Simulation summary

| Crystal | Symmetry | Case | Functional | Remark | Result |
|---|---|---|---|---|---|
| gas-phase reaction MoOF3 + H2 → Mo(O)HF2 + HF | - | - | CCSD(T)//PBE0-D3(BJ) | not checked against measurements | enthalpy of reaction at 298 K 53.8 kJ mol⁻¹ |
| Ru3Sn7 | Im-3m | r2SCAN structure | LAK + Boltzmann transport with a constant mean free path | not checked against measurements | transverse ordinary magnetoresistance Δρ/ρ0 (three-axis mean, B × mean free path = 100 T·nm) 4.5 %; transverse ordinary magnetoresistance Δρ/ρ0 (three-axis mean, B × mean free path = 1000 T·nm) 110 %; longitudinal orbital magnetoresistance Δρ/ρ at Bℓ = 100 T nm, averaged over three axes 2.9 %; longitudinal orbital magnetoresistance Δρ/ρ at Bℓ = 1000 T nm, averaged over three axes 40 % |
| La_Ru in Ru(0001)/a-SiO2/Ru(0001) (O excess of 1.1 nm⁻²) | - | mixed O/Ru site (1 O, 9 Ru), 1.2 Å from the electrode's outermost plane at interface 1, 10.5×10¹³ cm⁻² | r²SCAN | one site in one model; the defect moves or rebonds away from this site | shortest bond length of the La atom, to O 2.5 angstrom; Q_Bader(La) 1.61 e |
| clean (001) surface of C54-TiSi2 | - | reaction MoCl5 → MoCl4* + Cl* at a full inhibitor layer of trimethoxy(propyl)silane (bound by Si(nPr)(OMe)3 → SiC5H13O2* + CH3O*; 1.3 per nm²), supercell area of 1.57 nm² | rev-vdW-DF2//r2SCAN+rVV10 | not checked against measurements; an unconfirmed saddle; other bonds change too; the inhibitors move aside, over an unknown barrier; the slab has a lower form | transition-state energy relative to the separated reactants -4.93 eV; ΔETS, inhibited minus uninhibited surface, each at its best site 1.87 eV |